First-principles data

HSE06 run on AgInSeTe(010) [Cc], 13.3 Å film finished: electron affinity χ = 4.2 eV
HSE06 run on Pb5HgTe6 [C2/m], (010) surface, 20.3 Å film finished: electron affinity χ = 4.3 eV
HSE06 run on strontium nitride fluoride, (001) slab, about 13 Å thick, with H for the outermost F finished: electron affinity χ = 1.1 eV
r2SCAN run on HfZr2S6(11-20) [P-3m1], 7.0 Å film finished: electron affinity χ = 4.7 eV
r2SCAN run on Cd5ZnTe6 [P31m], (10-10) surface, 20.4 Å film finished: electron affinity χ = 3.9 eV
HSE12+SOC run on CsHgBiF6(11-20) [P312], 9.4 Å film finished: electron affinity χ = 2.8 eV
r2SCAN+rVV10 run on Pb5Se2Te3(11-20) [R-3m], 6.7 Å film finished: electron affinity χ = 4.3 eV
PBEsol run on cerium disulfide(100) [P4/nmm], 12.0 Å film finished: electron affinity χ = 6.2 eV
PBEsol run on cotunnite PbCl2 [Pnma], (001) surface, 5.0 Å film finished: electron affinity χ = 4.9 eV
r2SCAN run on Cs4KH5(11-20) [R-3m], 6.5 Å film finished: electron affinity χ = 0.7 eV
HISS run on CdZn2SSe2 [I-4m2], (100) surface, 8.0 Å film finished: electron affinity χ = 3.6 eV
r2SCAN run on tin monotelluride [Pnma], free-standing 2D crystal, 2 layers finished: electron affinity χ = 3.5 eV; vs observed: SnTe (cubic, Fm-3m): electron affinity = 4.5 eV (298 K)
rev-vdW-DF2 run on PbClI [P3m1], free-standing 2D crystal, 3 layers (remark: doubtful) finished: electron affinity χ = 4.0 eV
rVV10 run on Sb6S2Se2Te5 [C2/m], free-standing 2D crystal, 2 layers finished: electron affinity χ = 4.8 eV
HSE06 run on BiIn3Se6(010) [P21/m], 6.2 Å film finished: electron affinity χ = 4.5 eV
r2SCAN run on nickel selenite(100) [Pnma], 11.7 Å film (remark: not the ground state) finished: electron affinity χ = 5.3 eV
vdW-DF-cx run on CdZnSSe [Pm], (010) surface, 6.0 Å film finished: electron affinity χ = 3.6 eV
r2SCAN run on ferrous sulphate(100) [Pmn21], 11.9 Å film (remark: not the ground state) finished: electron affinity χ = 4.2 eV
PBEsol+D3(BJ) run on BaSrPBr(11-20) [R3m], 9.0 Å film finished: electron affinity χ = 2.1 eV
r2SCAN run on RbSb(001) [P212121], 12.7 Å film finished: electron affinity χ = 1.2 eV
r2SCAN+D3(BJ) run on PtSe2Br2 [C2/m], free-standing 2D crystal, 1 layer finished: electron affinity χ = 5.3 eV
HISS run on Cs3ClBr2(10-10) [P-3m1], 8.7 Å film finished: electron affinity χ = 1.5 eV
HSEsol run on Mo2Se3Te, sheet (remark: doubtful) finished: electron affinity χ = 4.1 eV
HISS run on BeZnTe2(010) [Cm], 4.1 Å film finished: electron affinity χ = 2.6 eV
rev-vdW-DF2 run on NaCN4H3O [Pmma], free-standing 2D crystal, 1 layer finished: electron affinity χ = 2.1 eV
r2SCAN run on NaO2Cl(110) [C2/c], 12.9 Å film finished: electron affinity χ = 2.1 eV
HSE06 run on ilmenite-type zinc metastannate(11-20) [R-3], 5.3 Å film finished: electron affinity χ = 4.7 eV
PBEsol run on Hf3PtS8, neutral missing sulfur atom (v_{S}) (site 1 of 4) in a sheet, 36-atom cell finished: electron affinity χ = 5.6 eV
LDA run on Zr2TiO6(100) [P42/mnm], 4.8 Å film finished: electron affinity χ = 4.3 eV
PBEsol run on cadmium(II) oxide(111) [Pm-3n], 7.2 Å film finished: electron affinity χ = 4.9 eV
PBEsol run on Fr2AsOF5(100) [I4mm], 9.5 Å film (remark: doubtful: the cell isn't fully relaxed) finished: electron affinity χ = 2.8 eV
r2SCAN+D3(BJ)+SOC run on Sn2PtS6 [C2/m], free-standing 2D crystal, 1 layer finished: electron affinity χ = 4.9 eV